Relaxed structures from a DFT study of the aqueous equilibrium [Ce(H2O)8]³⁺ + C3H6NO2⁻ ⇌ [Ce(C3H6NO2)(H2O)7]²⁺ + H2O; ligand, in any protonation state: L-alaninate

They can include metastable forms and fragments. Learned potentials proposed many of the starting structures.

A dissolved species (1 Ce, 18 H and 9 O atoms, charge +3, doublet), relaxed in B3LYP-D4 in a continuum of water:
28
pbc="F F F"
Ce 0.016 0.023 -0.014
O -0.484 -0.111 2.536
O 2.183 -0.072 1.458
O 0.802 -2.437 0.169
O 2.13 0.015 -1.502
O -2.018 -1.539 0.548
O -0.184 1.765 -1.961
O -0.893 -1.039 -2.19
O -2.214 1.334 0.2
O 0.711 2.381 0.81
H -0.249 0.661 3.074
H 1.306 2.332 1.576
H 1.983 0.257 -2.43
H 2.997 -0.351 1.008
H -2.729 1.166 1.005
H -1.086 1.899 -2.293
H -0.398 -0.842 -3.002
H -2.699 -1.556 -0.143
H 1.763 -2.559 0.227
H 2.107 -0.655 2.23
H -0.006 2.978 1.076
H -1.768 -2.467 0.681
H 0.51 -3.034 -0.538
H -2.141 2.299 0.138
H -1.001 -2.004 -2.182
H 2.66 -0.798 -1.525
H -1.417 -0.29 2.73
H 0.119 2.645 -1.687

A dissolved species (1 Ce, 16 H and 8 O atoms, charge +3, doublet), relaxed in B3LYP-D4 in a continuum of water:
25
pbc="F F F"
Ce 0.127 -0.052 -0.048
O 0.479 -2.515 0.554
O -2.083 -1.094 -0.83
O 0.673 -1.275 -2.246
O -1.438 -0.308 1.969
O -0.764 1.517 -1.877
O 2.283 0.988 -0.913
O 1.727 -0.079 1.969
O -0.037 2.294 0.991
H -2.908 -0.719 -0.483
H 1.327 -0.075 2.854
H 2.459 1.912 -0.671
H -1.698 -1.22 2.179
H -1.73 1.576 -1.957
H 0.746 -2.704 1.468
H 0.483 -2.227 -2.283
H 0.073 2.339 1.955
H -0.248 -3.128 0.361
H -0.447 2.434 -1.875
H 2.42 0.6 1.995
H -1.123 0.069 2.806
H -0.843 2.799 0.8
H 2.441 0.934 -1.87
H -2.209 -1.16 -1.79
H 0.29 -0.903 -3.056

A dissolved species (1 Ce, 14 H and 7 O atoms, charge +3, doublet), relaxed in B3LYP-D4 in a continuum of water:
22
pbc="F F F"
Ce -0.037 -0.081 -0.171
O 1.786 -1.656 0.631
O 1.468 1.947 -0.333
O -1.437 -1.979 0.723
O -1.787 1.732 0.229
O 0.218 0.531 2.287
O -1.793 -0.343 -2.002
O 1.273 -0.565 -2.281
H -1.474 -2.118 1.683
H 1.063 0.306 2.711
H 2.642 -1.276 0.89
H 2.206 1.922 -0.963
H -1.445 2.604 0.489
H 2.238 -0.656 -2.231
H -1.862 -1.208 -2.438
H 0.018 1.439 2.566
H -2.353 -2.055 0.41
H 1.558 -2.285 1.335
H -2.704 -0.076 -1.8
H -2.503 1.539 0.857
H 1.096 -0.045 -3.081
H 1.829 2.325 0.485

A dissolved species (1 Ce, 16 H and 8 O atoms, charge +3, doublet), relaxed in B3LYP-D4 in a continuum of water:
25
pbc="F F F"
Ce -0.004 -0.025 0.012
O 2.449 0.18 0.705
O 0.035 1.565 2.035
O -0.881 2.244 -0.793
O -1.496 -0.684 -1.99
O -2.4 -0.139 0.925
O 0.075 -1.56 2.07
O 0.823 -2.308 -0.809
O 1.377 0.677 -2.063
H 2.613 0.402 1.636
H -1.824 0.042 -2.544
H 0.873 -1.523 2.622
H -3.112 -0.093 0.266
H -0.504 2.369 1.966
H 1.377 -2.31 -1.607
H 2.325 0.472 -2.042
H -0.654 2.504 -1.7
H -1.833 2.414 -0.703
H -0.191 1.174 2.894
H -0.671 -1.487 2.687
H -2.635 0.508 1.609
H 3.039 -0.565 0.507
H 1.298 -2.852 -0.161
H 1.058 0.336 -2.914
H -1.141 -1.342 -2.608

A dissolved species (1 Ce, 18 H and 9 O atoms, charge +3, doublet), relaxed in B3LYP-D4 in a continuum of water:
28
pbc="F F F"
Ce 0.04 -0.005 -0.015
O -0.67 -2.379 -0.766
O -0.18 2.473 -0.799
O 1.264 0.167 -2.296
O 0.112 -1.472 2.122
O 2.103 -1.609 0.001
O -2.405 -0.286 0.832
O -0.505 1.567 2.001
O -1.642 0.229 -2.019
O 2.222 1.242 0.62
H -1.549 -2.425 -1.173
H -0.681 -3.041 -0.056
H -0.513 3.06 -0.101
H -0.839 2.522 -1.51
H 1.071 0.955 -2.829
H 2.231 0.134 -2.228
H 1.002 -1.778 2.359
H -0.257 -1.09 2.933
H 2.923 -1.221 -0.342
H 1.969 -2.42 -0.516
H -2.902 -1 0.403
H -2.971 0.499 0.757
H 0.283 1.913 2.451
H -1.048 1.175 2.702
H -1.355 -0.168 -2.857
H -2.515 -0.153 -1.841
H 2.693 0.913 1.403
H 2.119 2.196 0.766

A dissolved species (1 Ce, 20 H and 10 O atoms, charge +3, doublet), relaxed in B3LYP-D4 in a continuum of water:
31
pbc="F F F"
Ce -0.041 0.028 -0.052
O -1.828 -1.154 -1.517
O 0.333 -2.63 -0.681
O 2.221 1.35 -0.239
O -0.394 2.692 0.479
O -0.698 1.629 -2.062
O 2.029 -1.062 1.234
O -2.418 0.831 0.586
O -1.087 -1.736 1.586
O 1.238 -0.382 -2.325
O 0.18 0.636 2.485
H -2.758 -1.036 -1.269
H -1.652 -2.108 -1.479
H 1.213 -2.838 -1.032
H 0.255 -3.155 0.13
H 2.601 1.564 0.628
H 2.128 2.205 -0.688
H 0.29 3.119 1.017
H -0.332 3.111 -0.395
H -1.645 1.716 -2.253
H -0.305 1.242 -2.861
H 2.832 -1.111 0.692
H 1.843 -1.979 1.489
H -2.295 1.728 0.941
H -2.871 0.328 1.28
H -1.944 -2.103 1.319
H -1.245 -1.3 2.439
H 1.064 -1.216 -2.789
H 2.204 -0.328 -2.243
H 1.074 0.417 2.794
H 0.008 1.541 2.786

A dissolved species with 12 outer waters (1 Ce, 42 H and 21 O atoms, charge +3, doublet), relaxed in B3LYP-D4 in a continuum of water:
64
pbc="F F F"
Ce 0.129 -0.344 0.398
O -1.997 -1.62 0.984
O 1.639 1.296 1.64
O 0.396 -2.727 -0.676
O 2.672 -1.285 0.7
O -1.197 0.762 2.451
O -1.474 -0.425 -1.735
O 1.578 0.186 -1.695
O 0.62 -1.912 2.431
O -0.719 2.062 -0.241
H -2.801 -1.098 1.18
H -2.291 -2.501 0.659
H 2.603 1.268 1.438
H 1.499 2.156 2.087
H 0.319 -3.398 0.042
H -0.332 -2.942 -1.306
H 3.345 -0.574 0.787
H 2.923 -1.766 -0.113
H -1.091 1.745 2.491
H -0.913 0.42 3.312
H -1.072 0.061 -2.492
H -2.265 0.108 -1.488
H 2.07 -0.631 -1.939
H 1.042 0.429 -2.488
H 0.264 -2.806 2.222
H 1.578 -1.988 2.272
H -1.668 1.942 -0.488
H -0.747 2.653 0.547
O 2.753 -2.296 -1.902
H 1.904 -2.706 -1.611
H 3.162 -2.897 -2.54
O -3.32 1.358 -0.801
H -3.678 1.08 0.077
H -4.026 1.838 -1.259
O -0.942 3.434 2.125
H -1.62 4.093 2.335
H -0.087 3.765 2.488
O 1.6 3.815 2.935
H 2.166 4.484 2.519
H 1.831 3.832 3.877
O -3.794 0.376 1.678
H -2.969 0.625 2.157
H -4.52 0.432 2.316
O 4.222 0.992 0.835
H 5.034 1.286 1.274
H 4.164 1.466 -0.034
O -0.252 -4.369 1.44
H 0.096 -5.256 1.615
H -1.149 -4.489 1.052
O 0.224 3.42 -2.45
H -0.383 4.153 -2.632
H -0.1 3.018 -1.608
O -1.8 -3.044 -2.301
H -1.756 -3.268 -3.242
H -1.825 -2.055 -2.239
O -0.118 1.024 -3.639
H 0.022 0.949 -4.594
H -0.035 1.983 -3.4
O -2.615 -4.14 0.057
H -3.509 -4.51 0.111
H -2.459 -3.912 -0.889
O 3.611 2.059 -1.572
H 2.842 1.444 -1.651
H 3.218 2.943 -1.508

A dissolved species with 12 outer waters (1 Ce, 42 H and 21 O atoms, charge +3, doublet), relaxed in B3LYP-D4 in a continuum of water:
64
pbc="F F F"
Ce 0.169 0.352 -0.179
O -2.353 -0.481 0.105
O 1.858 1.868 1.046
O -0.325 -2.003 -1.095
O 2.416 -1.062 -0.205
O -1.065 1.331 1.879
O -0.935 0.493 -2.542
O 1.879 1.331 -1.89
O 0.422 -1.139 1.98
O -0.382 2.941 -0.638
H -2.363 -1.077 0.895
H -2.411 -1.088 -0.651
H 2.698 1.387 1.221
H 1.553 2.158 1.934
H -0.448 -2.837 -0.589
H -0.05 -2.219 -2.007
H 3.105 -0.646 0.362
H 2.767 -1.108 -1.123
H -1.686 2.045 1.617
H -0.478 1.716 2.567
H -0.686 1.34 -2.977
H -1.921 0.427 -2.649
H 2.326 0.61 -2.388
H 1.468 1.914 -2.557
H -0.478 -1.441 2.241
H 0.914 -1.971 1.79
H -1.248 3.161 -0.213
H 0.286 3.43 -0.13
O 0.392 -1.608 -3.734
H -0.132 -0.808 -3.482
H 0.051 -1.905 -4.59
O -0.657 -4.112 0.65
H -0.823 -5.035 0.403
H 0.29 -4.06 0.914
O 3.906 0.161 1.746
H 4.842 0.333 1.926
H 3.474 -0.024 2.613
O 2.166 -0.169 3.858
H 1.474 -0.58 3.282
H 2.253 -0.747 4.63
O 1.907 -3.344 1.177
H 2.247 -2.648 0.562
H 2.656 -3.623 1.723
O -4.331 1.293 -0.379
H -5.195 1.08 0.006
H -3.707 0.591 -0.065
O -2.729 3.21 0.684
H -3.149 4.015 1.022
H -3.448 2.641 0.311
O 0.886 2.228 3.612
H 1.378 1.443 3.952
H 0.965 2.928 4.276
O 2.902 -1 -2.908
H 3.64 -1.158 -3.514
H 2.079 -1.311 -3.36
O -3.618 0.489 -2.94
H -4.007 -0.381 -3.116
H -4.017 0.781 -2.088
O -2.058 -2.276 2.131
H -2.646 -2.57 2.843
H -1.705 -3.086 1.692
O 0.058 2.936 -3.305
H -0.173 3.638 -3.93
H -0.198 3.247 -2.406

A dissolved species with 12 outer waters (1 Ce, 40 H and 20 O atoms, charge +3, doublet), relaxed in B3LYP-D4 in a continuum of water:
61
pbc="F F F"
Ce 1.268 -0.563 0.027
O -0.903 -0.168 1.382
O 1.876 1.124 1.823
O 0.579 1.825 -0.85
O 0.045 -2.769 0.621
O 2.842 -1.764 1.627
O 2.383 -2.345 -1.452
O 3.378 0.385 -1.005
O -0.288 -0.739 -1.984
H -1.186 0.775 1.254
H -1.626 -0.725 1.024
H 1.406 1.97 2.006
H 2.013 0.681 2.691
H 0.308 1.782 -1.78
H -0.239 2.067 -0.335
H 0.322 -3.506 0.034
H -0.908 -2.646 0.435
H 2.672 -1.472 2.558
H 2.788 -2.732 1.631
H 1.849 -3.169 -1.566
H 2.625 -2.056 -2.344
H 4.103 -0.245 -1.13
H 3.793 1.219 -0.647
H -0.591 -1.645 -2.209
H -1.13 -0.241 -1.848
O -1.565 -3.225 -2.296
H -2.187 -3.392 -3.02
H -2.108 -2.961 -1.522
O 0.694 -4.459 -1.463
H 0.815 -5.413 -1.583
H -0.159 -4.212 -1.894
O -0.539 -0.899 4.023
H -0.715 -0.644 3.084
H -0.843 -1.817 4.095
O 2.134 -0.587 3.954
H 1.169 -0.757 4.117
H 2.565 -0.522 4.819
O -3.8 2.661 -0.473
H -3.955 3.385 -1.101
H -4.631 2.576 0.022
O -2.629 -1.939 -0.014
H -2.839 -1.142 -0.572
H -3.458 -2.202 0.413
O 0.64 3.617 2.151
H 1.16 4 1.406
H 0.846 4.157 2.929
O -2.831 0.245 -1.582
H -3.175 1.087 -1.212
H -3.351 0.067 -2.402
O 2.047 4.043 -0.167
H 1.937 4.791 -0.773
H 1.527 3.297 -0.555
O 4.411 2.665 -0.025
H 5.092 3.048 -0.598
H 3.638 3.277 -0.092
O -4.241 -0.333 -3.871
H -4.679 -1.198 -3.823
H -3.669 -0.395 -4.653
O -1.413 2.385 0.824
H -2.282 2.702 0.494
H -0.985 3.055 1.395

A dissolved species with 12 outer waters (1 Ce, 40 H and 20 O atoms, charge +3, doublet), relaxed in B3LYP-D4 in a continuum of water:
61
pbc="F F F"
Ce -0.126 0.257 0.427
O -1.304 0.788 2.622
O 1.451 1.691 1.908
O -0.813 2.694 0.013
O -1.261 -1.845 1.478
O 1.751 -1.458 0.835
O -0.167 -1.189 -1.756
O 1.7 1.209 -1.179
O -2.55 0.264 -0.543
H -1.217 1.725 2.899
H -2.256 0.554 2.591
H 0.883 2.322 2.406
H 1.87 1.123 2.606
H -0.005 3.244 -0.047
H -1.225 2.714 -0.883
H -1.311 -2.669 0.931
H -2.183 -1.603 1.709
H 2.632 -1.029 0.678
H 1.697 -1.753 1.77
H 0.427 -1.971 -1.681
H -1.068 -1.571 -1.873
H 1.328 1.196 -2.094
H 1.827 2.158 -0.948
H -2.734 -0.603 -0.971
H -2.544 0.929 -1.271
O -1.283 -4.023 -0.158
H -0.349 -4.002 -0.48
H -1.443 -4.918 0.176
O 0.21 0.917 -3.448
H 0.061 0.027 -3.055
H 0.464 0.784 -4.391
O 0.903 0.658 -6.104
H 0.369 0.003 -6.582
H 1.819 0.372 -6.246
O 2.386 0.103 3.893
H 1.831 -0.702 3.785
H 3.299 -0.204 3.791
O -3.646 -0.426 1.907
H -4.587 -0.501 2.124
H -3.591 -0.058 1
O -1.96 2.183 -2.417
H -1.217 1.786 -2.94
H -2.487 2.713 -3.032
O 1.819 3.679 -0.02
H 2.061 3.23 0.814
H 2.398 4.451 -0.103
O 3.883 -0.11 -0.085
H 4.333 0.517 0.502
H 3.224 0.429 -0.58
O -0.414 3.324 3.205
H -0.299 3.646 4.112
H -0.729 4.089 2.696
O 0.776 -2.092 3.338
H 0.817 -2.968 3.748
H -0.06 -2.066 2.817
O 1.247 -3.41 -0.981
H 1.59 -2.826 -0.261
H 2.003 -3.906 -1.328
O -2.699 -2.251 -1.683
H -2.363 -3.034 -1.186
H -3.167 -2.59 -2.46

A dissolved species with 12 outer waters (3 C, 30 H, 1 N and 14 O atoms, charge -1, singlet), relaxed in B3LYP-D4 in a continuum of water:
48
pbc="F F F"
N 1.793 1.479 0.719
C 0.747 0.544 1.151
C -0.451 1.229 1.83
C 0.23 -0.301 -0.017
O 0.243 0.188 -1.182
O -0.244 -1.441 0.264
H 2.076 2.048 1.521
H 1.419 2.134 0.029
H 1.202 -0.152 1.871
H -1.183 0.489 2.186
H -0.955 1.914 1.13
H -0.1 1.812 2.696
O 0.857 -0.703 4.64
H 0.43 -1.297 3.971
H 0.644 0.192 4.338
O -3.502 -3.622 -1.14
H -2.565 -3.515 -1.453
H -4.049 -3.434 -1.918
O 0.028 2.799 -2.09
H 0.856 2.865 -2.619
H 0.064 1.889 -1.717
O -0.326 -2.42 2.849
H -1.291 -2.375 3.039
H -0.247 -2.055 1.935
O 2.655 0.132 -2.671
H 3.271 0.151 -1.898
H 1.777 0.085 -2.238
O 0.105 4.587 0.001
H 0.095 4.04 0.8
H 0.085 3.934 -0.742
O 2.415 2.715 -3.545
H 2.591 1.783 -3.254
H 3.118 3.243 -3.137
O -0.894 -3.168 -1.795
H -0.632 -2.597 -1.032
H -0.926 -2.52 -2.532
O -3.09 -1.448 0.545
H -3.357 -2.197 -0.037
H -2.12 -1.391 0.418
O -0.843 -0.9 -3.44
H -1.725 -0.519 -3.563
H -0.497 -0.483 -2.612
O 4.006 0.248 -0.277
H 3.204 0.726 0.121
H 4.736 0.881 -0.213
O -3.104 -2.212 3.158
H -3.191 -1.911 2.216
H -3.354 -1.444 3.693

A dissolved species (3 C, 1 Ce, 22 H, 1 N and 10 O atoms, charge +2, doublet), relaxed in B3LYP-D4 in a continuum of water:
37
pbc="F F F"
Ce -0.595 -1.07 -0.241
N 1.1 2.859 -0.365
C 1.847 2.513 0.855
C 1.803 3.601 1.937
C 1.34 1.182 1.422
O 0.159 0.819 1.112
O 2.1 0.512 2.162
H 0.16 3.182 -0.12
H 1.561 3.643 -0.832
H 2.895 2.345 0.562
H 0.765 3.779 2.262
H 2.4 3.311 2.814
H 2.209 4.543 1.537
O -3.058 -1.984 -0.522
O -0.731 -3.688 -0.128
O 0.735 0.576 -1.736
O -2.259 0.903 -0.676
O -1.972 -1.074 1.981
O -1.15 -1.6 -2.769
O 1.028 -1.934 1.619
O 1.495 -2.158 -1.381
H -3.737 -1.323 -0.31
H -3.271 -2.286 -1.419
H -1.595 -4.002 0.181
H -0.083 -4.103 0.463
H 0.877 1.487 -1.293
H 0.333 0.752 -2.599
H -2.726 0.873 -1.526
H -1.793 1.755 -0.674
H -2.474 -1.883 2.163
H -1.433 -0.923 2.773
H -1.893 -1.108 -3.153
H -0.412 -1.467 -3.384
H 1.719 -2.513 1.263
H 1.499 -1.122 1.945
H 1.836 -1.469 -1.976
H 1.319 -2.926 -1.947
